Calculated properties

Task: estimate the r²SCAN with spin-orbit coupling, by independent particles and with the shift to HSE06's gap, at long wavelengths result for SbB$_{3}$S$_{6}$ (P$\bar{1}$) (gap: HSE06, wavelength: 589, thickness: 500).
Answer: static refractive index (independent-particle approximation with spin-orbit coupling) 2.25 and zero-frequency IPA birefringence including spin–orbit interaction 0.505